Ba5Sr3Ca8Si8 (Pm) by r²SCAN+rVV10 -> density 3.27 g/cm³, energy above competing phases 5 meV/atom, cohesive energy 3.60 eV/atom
Rb4MgO3 (P-1) by r²SCAN+rVV10 -> density 4.26 g/cm³, energy above competing phases 34 meV/atom, cohesive energy 3.28 eV/atom
Mg4Se3Br2 (Fdd2) by r²SCAN+rVV10 -> density 4.04 g/cm³, energy above competing phases 3 meV/atom, cohesive energy 3.59 eV/atom
Ta3B2C2 (P-6m2) by PBEsol -> density 13.82 g/cm³, energy above competing phases 44 meV/atom, states at Fermi level 0.35 per eV per atom
Sc2Se (P4/nmm) by r2SCAN -> density 4.77 g/cm³, energy above competing phases 139 meV/atom, cohesive energy 4.61 eV/atom, states at Fermi level 0.46 per eV per atom
Ba4Ni21Ga11 (Pmm2) by r2SCAN -> density 7.37 g/cm³, energy above competing phases 71 meV/atom, cohesive energy 4.07 eV/atom, states at Fermi level 0.65 per eV per atom
Sc3WRe5 (R-3m) by r2SCAN -> density 13.30 g/cm³, energy above competing phases 2 meV/atom, cohesive energy 6.74 eV/atom, states at Fermi level 0.52 per eV per atom
Sc5O2N3 (C2/m) by r2SCAN -> density 4.44 g/cm³, energy above competing phases 2 meV/atom, cohesive energy 6.69 eV/atom, states at Fermi level 0.22 per eV per atom
CuGa2PN4 (Pmn21) by r2SCAN -> density 5.74 g/cm³, energy above competing phases -20 meV/atom, cohesive energy 4.50 eV/atom
ThMn2B2C (I4/mmm) by r2SCAN -> density 8.00 g/cm³, energy above competing phases 93 meV/atom, cohesive energy 5.78 eV/atom, states at Fermi level 0.33 per eV per atom
RuB (ruthenium monoboride) (P63/mmc) by r2SCAN -> density 9.22 g/cm³, energy above competing phases 172 meV/atom, cohesive energy 6.43 eV/atom, states at Fermi level 0.68 per eV per atom
Pb8Cd(BO3)6 (R-3) by r2SCAN -> density 6.93 g/cm³, energy above competing phases 1 meV/atom, cohesive energy 5.31 eV/atom [expt.: density 7.159 g/cm³ (X-ray density)]
NaMg4Al (P-6m2) by r²SCAN+rVV10 -> density 1.81 g/cm³, cohesive energy 1.95 eV/atom, states at Fermi level 0.405 per eV per atom
Sr4IrO6 (R-3c) by r²SCAN+rVV10 -> density 6.59 g/cm³, energy above competing phases -25 meV/atom, cohesive energy 5.51 eV/atom
GeOF2 (Pnma) by r²SCAN+rVV10 -> density 4.71 g/cm³, cohesive energy 4.41 eV/atom
In3TaTe4 (I-43m) by r2SCAN -> density 6.01 g/cm³, energy above competing phases 201 meV/atom, cohesive energy 3.28 eV/atom
CuInMo3O8 (P63mc) by r2SCAN -> density 6.61 g/cm³, energy above competing phases 56 meV/atom, cohesive energy 5.36 eV/atom
LuScTi4Ni8Pd10 (P4/mmm) by r2SCAN -> density 9.79 g/cm³, energy above competing phases 49 meV/atom, cohesive energy 5.00 eV/atom, states at Fermi level 0.33 per eV per atom
K3TlNbO3F3 (R3c) by r²SCAN+rVV10 -> density 4.41 g/cm³, energy above competing phases 113 meV/atom, cohesive energy 4.70 eV/atom
ScZr4N5 (I4/m) by r2SCAN -> density 6.69 g/cm³, energy above competing phases 5 meV/atom, cohesive energy 7.08 eV/atom, states at Fermi level 0.29 per eV per atom
Ta2Bi (P4/nmm) by r2SCAN -> density 13.75 g/cm³, energy above competing phases 25 meV/atom, cohesive energy 6.05 eV/atom, states at Fermi level 0.47 per eV per atom
TaMoSi2N5 (P-6m2) by r2SCAN -> density 6.98 g/cm³, energy above competing phases 67 meV/atom, cohesive energy 6.30 eV/atom, states at Fermi level 0.09 per eV per atom
Li2Zn11Ni9Mn2O24 (P-3m1) by r²SCAN+U -> density 6.42 g/cm³, energy above competing phases 76 meV/atom
BiVO4 (BVO) (I41/acd) by PBEsol -> density 6.40 g/cm³, energy above competing phases 27 meV/atom [expt.: BiVO4 (pucherite, Pbcn): density 6.63 g/cm³ (calculated from unit cell, X-ray)]
Li2H3IO6 (P21/m) by r²SCAN+rVV10 -> density 3.69 g/cm³, energy above competing phases 7 meV/atom, cohesive energy 3.56 eV/atom
CaNiIr (Imma) by PBEsol -> density 10.03 g/cm³, energy above competing phases 21 meV/atom, states at Fermi level 0.73 per eV per atom
Ti12O23(O2) (C2/m) by r2SCAN -> density 3.77 g/cm³, energy above competing phases 37 meV/atom, cohesive energy 6.64 eV/atom
YNb2C3 (C2/m) by r2SCAN -> density 6.87 g/cm³, energy above competing phases 41 meV/atom, cohesive energy 7.21 eV/atom, states at Fermi level 0.31 per eV per atom
TiNbC2 (R-3m) by r2SCAN -> density 6.39 g/cm³, energy above competing phases 7 meV/atom, cohesive energy 7.43 eV/atom, states at Fermi level 0.30 per eV per atom
RhBi (P4/nmm) by r2SCAN -> density 9.79 g/cm³, energy above competing phases 92 meV/atom, cohesive energy 3.96 eV/atom, states at Fermi level 0.28 per eV per atom [expt.: RhBi (P63/mmc): density 12.65 g/cm³ (pycnometric)]
Mo5N8 (Cmcm) by PBEsol -> density 5.89 g/cm³, energy above competing phases 226 meV/atom
Er2SiO5 (P21/c) by r2SCAN -> density 7.57 g/cm³, energy above competing phases 14 meV/atom [expt.: Er2SiO5 (C2/c): density 6.8 g/cm³]